We ran PBEsol on rhombohedral NaCaSeCl [No. 160] and found that its average electron effective mass is 0.33 m_e.
We ran AM05 on tetragonal Mg2SiGeSb4 [No. 82] (remark: doubtful) and found that its average electron effective mass is 0.37 m_e.